* Ba4CaSb3O12 [Im-3m, No. 229]: DFT-r2SCAN density of electronic states at εF 0.10 per eV per atom
* Fe3AlC [R-3m, No. 166]: DFT-r2SCAN ΔHf -0.03 eV/atom
* HfCu6Si2 [P4/mmm, No. 123]: DFT-r2SCAN ε2^inter(0.5 eV) 87, ε2^inter(0.75 eV) 58, ε2^inter(1 eV) 36, ε2^inter(1.25 eV) 26, ε2^inter(1.5 eV) 20, ε2^inter(2 eV) 11
* BiZnVO5 [P21/c]: DFT-r2SCAN volume 13.9 Å³ per atom
* CaMg14Zr [P4/mmm, No. 123]: DFT-r2SCAN volume-normalized absorption cross section of a small nanosphere in water (400–700 nm) 11 μm²/μm³, volume-normalized absorption cross section of a small nanosphere in water (700–1350 nm) 2.8 μm²/μm³
* CaPd2SbH [Cmcm, No. 63]: DFT-r2SCAN 4d-projected electron count per Pd site in the occupied bands 9.4, mean energy of the filled palladium 4d states measured from the Fermi level -3.31 eV, 5s-projected electron count per Sb site in the occupied bands 1.6, mean energy of the filled antimony 5s states measured from the Fermi level -10.11 eV, 5p-projected electron count per Sb site in the occupied bands 3.8, mean energy of the filled antimony 5p states measured from the Fermi level -3.61 eV
* ScZr3N4 [Pm-3m]: DFT-r2SCAN C11 528 GPa, C12 117 GPa, C44 150 GPa
* Ni5ZnB2 [Immm, No. 71]: DFT-r2SCAN ΔHf -0.23 eV/atom
* ZnIn2Se3S [P1, No. 1]: r2SCAN+rVV10 dE_g/dP 22.5 meV/GPa, calculated volumetric deformation potential of the energy gap -0.88 eV, calculated hydrostatic deformation potential of the lowest direct gap (dE/d ln V) -0.88 eV, bulk modulus −V(∂P/∂V) 39.1 GPa
* TaFe4 [I4/m, No. 87]: DFT-r2SCAN volume 12.8 Å³ per atom
* K2AcPaTe4 [P2/m, No. 10]: r2SCAN+rVV10 net magnetic moment μ 0.25 Bohr magnetons per atom
* Li2CrVO4 [P2/m, No. 10]: r2SCAN+U me* (⊥ bc) 2.2 m_e, electron effective mass along the b axis 4.3 m_e, electron mass parallel to the c-axis 5.4 m_e
* BaAg2F8 [I-4]: DFT-r2SCAN Bader volume averaged over Ag sites 15.1 Å³, Bader volume averaged over Ba sites 23.3 Å³, Bader volume averaged over F sites 14.6 Å³
* MgAgGa [Pmma, No. 51]: DFT-r2SCAN closest Ag–Ga contact distance 2.58 Å, closest Mg–Ag contact distance 2.97 Å
* Ni6Zn2N [P4/mmm]: DFT-r2SCAN rigidity modulus 77.7 GPa, modulus of elasticity 206 GPa, Poisson's ratio 0.33, ρ_calc 8.62 g/cm^3, bulk modulus −V(∂P/∂V) 197 GPa, Ranganathan–Ostoja-Starzewski anisotropy index 0.32
* ScPd5Ge [P4/mmm, No. 123]: DFT-r2SCAN ε2^inter(3 eV) 14, ε2^inter(5 eV) 9.0
* NiSbF [Pmmn, No. 59]: DFT-r2SCAN L* 75, CIE a* -1, b* coordinate in CIELAB colour space 1, C* 1
* FeNi [Pmma]: DFT-r2SCAN ΔHf -0.06 eV/atom
* CaP4O11 [P21/c]: DFT-r2SCAN dE_g/dP 85.6 meV/GPa, calculated volumetric deformation potential of the energy gap -2.36 eV, bulk modulus −V(∂P/∂V) 27.5 GPa
* NiCoCm2O6 [R-3, No. 148]: r2SCAN+U ΔHf -2.38 eV/atom
* ZrNbCo [Imma, No. 74]: DFT-r2SCAN volume 17.0 Å³ per atom
* CdTiO3 (cadmium titanium oxide) [Pna21, No. 33]: DFT-r2SCAN conduction-band density-of-states effective mass 6.2 m_e, CB effective density of states at 300 K 3.8e+20 per cm³, E_CB2 − E_CB1 0.00 eV, hole eff. mass 2.7 m_e, valence-band density-of-states effective mass 2.6 m_e, effective density of states in the valence band at 300 K 1.1e+20 per cm³
* AuIn5Se8 [P-42m]: r2SCAN+rVV10 Bader volume averaged over Au sites 27.2 Å³, Bader volume averaged over In sites 21.0 Å³, Bader volume averaged over Se sites 32.4 Å³
* C7H9AgF4O4S2 [P-1, No. 2]: r2SCAN+rVV10 electron effective mass along a direction 4° from [001] 6.8 m_e, electron effective mass at 7° from the b axis 24 m_e, electron effective mass m* along a direction tilted 8° from the reciprocal axis a* 46 m_e